r2SCAN run on PtAuAl2 (space group P4mm, No. 99) finished: worst-axis resistivity scaling figure of merit ρ0 × λ = 14.9 ×10⁻¹⁶ Ω m²